Calculated properties

When Ta5Ga4 [P63/mcm] is calculated with r2SCAN, the ε″ (interband, 3 eV) is 15 and the ε″ (interband, 5 eV) is 11.